DFT results

Task: estimate the rev-vdW-DF2 on r2SCAN+rVV10 geometries result for one Cl2 molecule in hydrogenated a-C containing 36 atom % H (C96H54 supercell) (at one cell's lowest site, centred 1.62 Å from the nearest atom of the undisturbed glass, closest contact Cl to H 2.01 Å) (remark: not checked against measurements; the glass is a bond-switching model; for the intact gas, which may also react with the glass).
Answer: gas insertion energy E_ins (w.r.t. the free gas, negative for binding) 1.63 eV

Task: estimate the r2SCAN+rVV10 on rescaled r2SCAN geometries result for Cl trapped at a vacancy of Au in cubic Al2Au (No. 225) (Cl next to 8 Al, including the vacancy's formation, Cl taken from Cl2 gas, removed Au referred to the pure element) (remark: not checked against measurements).
Answer: heat of solution without zero-point correction 2.30 eV